First-principles data

## Sr2SiO3(CO3) (P21)
hybrid DFT (HSE06) results
calculated Eg (direct): 6.33 eV

## Rb3NaPbO4 (P-1)
DFT (r2SCAN) results
average volume per atom: 21.0 Å3/atom